GGA-PBEsol run on VCuAl (space group I4mm), cell parameters taken from TaCuAl finished: average DOS within approximately ±0.2 eV of the Fermi level = 0.666 states/eV per atom, mean Fermi speed = 2.904 10⁵ m/s, direction-averaged ωp = 3.312 eV, free-carrier plasma energy in the ab plane = 3.800 eV, mean ρ0 × λ over crystal directions = 13.80 10⁻¹⁶ Ω m², (ρλ)_ab = 10.47 10⁻¹⁶ Ω m²
DFT-LDA run on Ga3AlP3Sb (space group Cm) (remark: doubtful: it includes the strain energy of another functional's geometry) finished: heat of formation = -0.34 eV per atom
r²SCAN run on RaSrMgMoO6 (space group F-43m) finished: mass density = 6.688 g/cm3, mean nearest-neighbour distance = 2.131 Å, a = 8.073 Å, mean bond length between the Ra site and its 12 nearest neighbours = 2.856 Å
r²SCAN run on AgCs2AlF6 (space group Fm-3m) finished: V/N = 16.4 Å3/atom
PET-MAD-S 1.6 (machine-learned potential) run on GaAl2P2As (space group I-4m2) (remark: without LO-TO splitting) finished: highest-frequency Γ mode without LO–TO splitting = 444 cm⁻¹
r²SCAN run on CuAl7 (space group P-1) finished: V/N = 15.3 Å3/atom
HLE16 run on Mg2Mn2SeTe3 (space group P-4m2), cell parameters taken from Mg2Zn2SeTe3 finished: magnetization M = 1.25 μ_B/atom
r²SCAN run on Ba3MgSe4 (space group Pm-3m) finished: heat of formation = -1.95 eV per atom
vdW-DF3-opt1 run on YGa4AlAs6 (space group P3m1) finished: V/N = 24.5 Å3/atom
DFT-LDA run on VZn3 (space group P6_3/mmc) finished: average DOS within approximately ±0.2 eV of the Fermi level = 0.695 states/eV per atom, max. atomic spin moment ms = 0.560 Bohr magnetons
GGA-PBEsol run on SrMg5Te6 (space group C2/m) finished: V/N = 27.5 Å3/atom
AM05 run on Cd2HgSe2Te (space group Cm) (remark: doubtful: it includes the strain energy of another functional's geometry) finished: heat of formation = -0.41 eV per atom
r²SCAN run on cobalt digermanide (space group Pnnm) finished: V/N = 15.0 Å3/atom
SG4 run on BeCdSi2Bi4 (space group I-4) finished: average DOS within approximately ±0.2 eV of the Fermi level = 0.056 states/eV per atom
v2-sregTM run on LaYNiCu (space group Amm2) (remark: doubtful) finished: mean Fermi speed = 2.979 10⁵ m/s
optB88-vdW run on Ti2CN4 (space group P-3m1) finished: V/N = 10.7 Å3/atom